First-principles data

| crystal | space group | system | functional | calculated bandgap [eV] | observed |
|---|---|---|---|---|---|
| ZnAt2 | P-3m1, no. 164 | - | HISS+SOC | 1.50 | - |
| GeS2 | P42/nmc, no. 137 | +3.6% shear, axes [100] and [001] | HSE06+D3(BJ) | 2.36 | unstrained GeS2 (amorphous): optical gap = 3.15 eV |